Simulation summary

With TM, we obtain for the (100) NpFe2Ge2 surface (space group I4/mmm) (4.0 Å slab) a net spin moment of 0.2 μ_B/atom.